DFT results

BaGa₂TiO₆ (P1) was studied in r2SCAN meta-GGA, where its ΔH_f equals -2.62 eV/atom.